Q: What does RPBE//rev-vdW-DF2 give for the reaction CH4* → CH3* + H* on Si-terminated tetragonal WSi2(112) precovered with 4.8 CH3 per nm² (1.24 nm² cell) (remark: not checked against measurements)?
A: The reaction energy with each species adsorbed separately is 1.17 eV.

Task: estimate the r²SCAN on r²SCAN+rVV10 geometries result for a Cl atom (in Cl3Zr; bonded to Zr; accepting an H bond from N; one of 3 alike) of the adsorbed product of the step N-H* + ZrCl4 → N-ZrCl3* + HCl on NH-terminated TiN(111) (1 ML of NH on the sites of the next N layer) (coverage 1.08 per nm²) (remark: an idealized termination; the product may have lower forms).
Answer: Cl Bader charge (ground state) -0.66 e, Bader charge on core-ionised Cl, counting the hole's positive charge 0.02 e, adsorbate's uptake of Bader electrons in response to core ionisation (overstates the charge transfer) 0.49 and initial-state ΔBE(Cl 2p3/2) range across like atoms (max − min) 0.31 eV

Task: estimate the r²SCAN+rVV10 result for GaMe3 adsorbed on bare monoclinic WO3(001) (coverage 0.92 per nm², intact) (remark: not checked against measurements; at best metastable, as a reacted form is lower in r2SCAN+rVV10).
Answer: adsorption energy, negative when adsorption is favourable -0.91 eV

Task: estimate the GGA-PBEsol result for the band of the bend of OH bonded to two Zn (the higher in wavenumber of 2 such; one mode per cell) at the reacting site after the step O-H* + O-WF5* → (O)2WF4* + HF (earlier: WF6 binds at O-H and loses F as HF) on amorphous InGaZnO4 with 6.9 OH/nm² (1.2 nm² cell) (remark: not checked against measurements; one small patch, and a learned potential made the glass; the product may have lower forms).
Answer: integrated IR absorption intensity per cell, polarised along the surface normal 2.7 km/mol

Q: What does harmonic transition-state theory on r²SCAN+rVV10//rev-vdW-DF2 give for the reaction Si2H6* → SiH3SiH2* + H* on Ru(0001) precovered with 2.5 acac per nm² (1.59 nm² cell, acac: acetylacetonate) (remark: the same calculation in rev-vdW-DF2 missed its lab check on clean surfaces' barriers; an adsorbate has partly split)?
A: The base-10 logarithm of the per-site reverse rate constant in s⁻¹ at 300 °C and unit coverages is 13.1.

Q: What does PBE0-D3(BJ) on r²SCAN+rVV10 geometries give for one Ar atom in amorphous As2Se3 network (remark: not checked against measurements; a learned potential made the glass)?
A: The E_sol (most stable site, vs. free gas, < 0 if bound, median of 5 cells) is -0.08 eV.

Task: estimate the PBEsol on HSE06 geometries result for an O vacancy (charge +2; 1.1 Å into the amorphous In3GaZn2O8 from the interface; nearest its centre are O at 2.1 Å, Zn at 2.2 Å and In at 2.2 Å) in a stack of bilayer of a-Al2O3 on top of a-In3GaZn2O8 (remark: atoms' shifts narrowly missed their lab check; one small model of the interface; includes a wider rearrangement of the stack).
Answer: defect-induced initial-state Al 2p binding-energy shift for one atom 3.3 Å from the defect center (lower-valued of 2 site types at that distance) 0.62 eV, initial-state Al 2p BE shift due to the defect for the atom with the higher of 2 distinct values 3.3 Å from its center 0.71 eV, initial-state Ga 2p XPS shift produced by the defect at a single atomic site 3.4 Å from its center 0.33 eV, initial-state O 1s XPS shift produced by the defect at a single atomic site 3.4 Å from its center 0.71 eV and initial-state O 1s XPS shift produced by the defect at a single atomic site 3.5 Å from its center 0.75 eV

Task: estimate the B2GP-PLYP-D3(BJ)//ωB97X-D3(BJ) result for the gas-phase dissociative ionization e⁻ + TiH(vinyl)3 → Ti(vinyl)3 + H⁺ + 2 e⁻ (remark: not checked against measurements).
Answer: thermodynamic energy threshold E_thr at 0 K 16.18 eV

Q: What does rev-vdW-DF2 give for the reaction Ni(CH3)Cl* → NiCl* + CH3* on Al-terminated Ni2Al3(10-11) (remark: the saddle has no imaginary mode on a rigid slab)?
A: The length of the breaking Ni-C bond in the transition state is 3.34 Å, the net adsorbate charge at the transition state from Bader analysis is -3.06 e and the ΔE_ZPE‡ for the forward reaction is -0.01 eV.

Q: What does r²SCAN give for a Ga atom (bonded to 6 O; to 5 O without the defect; 3.86 Å from the defect) at an O vacancy holding one H (charge -1; as H on metal; the missing O was bonded to 1 In and 3 Ga; nearest metals Ga at 1.7 Å, Ga at 1.9 Å, Ga at 2.2 Å, In at 2.5 Å and Ga at 3.4 Å) in amorphous In-Ga oxide (In:Ga = 1:2) (remark: such values missed their lab check; a learned potential made the glass; it may ionize in a larger cell; metals trap two of the electrons, and in HSE06 such forms are almost never as stable as charge +1)?
A: The ⁷¹Ga C_Q is 14.1 MHz and the quadrupole asymmetry parameter η is 0.87.

Task: estimate the HISS result for interstitial H in amorphous In-Zn oxide (In:Zn = 5:1) (174-atom sample no. 1, Fermi level at the conduction band minimum, against ½H2) (remark: a learned potential made the glass; not checked against measurements).
Answer: minimum formation energy among the sites for charge +1 -1.29 eV

Q: What does r²SCAN-D4//ωB97X-D3(BJ) give for the ligand redistribution GaH(CH3)2(g) + AlH3(g) → GaH2(CH3)(g) + AlH2(CH3)(g) (remark: not checked against measurements)?
A: The reaction enthalpy ΔHr (298 K) is -13.8 kJ/mol.

Q: What does HSE give for an H interstitial near the interface of pseudomorphic In0.5Ga0.5P with GaAs(001) (0.4 Å into the GaAs from interface 1, bonded to 1 P at charge +1, bonded to 1 Ga at charge -1) (remark: one site in one model)?
A: The total spin moment in charge state +1 is 0.00 μB, the shortest bond length of the H atom, to P, charge state +1 is 1.426 Å and the IAO partial charge on H (charge state +1) is -0.02 e.

Task: estimate the LDA result for antipolar orthorhombic (Pbca) ZrO2 with S on 3.12% of the anion sites (stress-free, Zr32O62S2 cell) (remark: not checked against measurements).
Answer: energy relative to the polar orthorhombic Pca2_1 phase -20.5 meV per formula unit

Q: What does DD-RSH-CAM give for a Fe interstitial in rutile GeO2 (P42/mnm) (remark: a lower state may be missing; a further charge may be stable; this method missed its lab check)?
A: The q_max (stable charge states) is 3 e and the lowest stable defect charge state is 0.00 e.

Task: estimate the r²SCAN result for an O atom (bonded to 2 In and 1 Ga; 3.28 Å from the defect) at interstitial H (charge -1; as a hydroxyl; nearest metals Zn at 2.4 Å, In at 2.6 Å, In at 2.7 Å, In at 3.0 Å and In at 3.3 Å) in a-In–Ga–Zn–O with cation ratio In:Ga:Zn = 4:1:1 (remark: such values missed their lab check; a learned potential made the glass; metals trap two of the electrons, and in HSE06 such forms are almost never as stable as charge +1; includes a lasting rearrangement of the glass).
Answer: NQCC C_Q for ¹⁷O 4.93 MHz and quadrupole asymmetry parameter η 0.04